- PdPt4Si3Sr2 (space group P-4m2, #115): r²SCAN reflectivity (450 nm) 52 %, reflectivity (550 nm) 52 %, reflectivity (633 nm) 55 %, reflectivity (650 nm) 56 %
- Cu3Ni (space group Cmmm, #65): r²SCAN reflectivity (450 nm) 61 %, reflectivity (550 nm) 67 %, reflectivity (633 nm) 70 %, reflectivity (650 nm) 70 %
- delta-HgTi3: r²SCAN reflectivity (450 nm) 43 %, reflectivity (550 nm) 50 %, reflectivity (633 nm) 59 %, reflectivity (650 nm) 59 %
- AmMg3P3 (space group P63/mmc, #194): r²SCAN reflectivity (450 nm) 26 %, reflectivity (550 nm) 20 %, reflectivity (633 nm) 21 %, reflectivity (650 nm) 21 %